{"compound": "freestanding (100)-oriented HfO2 thin film 6 cation layers thick, cut from the ferroelectric orthorhombic Pca2_1 phase", "system": "polar axis c, 1×2 cell, bare, doped with 1 Nb for Hf and 1 N for O per 51 Å² cell, dopants in the middle layers", "method": "LDA on r2SCAN+rVV10 geometries", "remark": "not checked against measurements; the doped film is only metastable", "E_sol(Nb), monoclinic NbON consumed, monoclinic HfO2 released [eV per Nb]": 0.635, "absolute change on doping in the vacuum-level difference between the two faces [eV]": 0.11}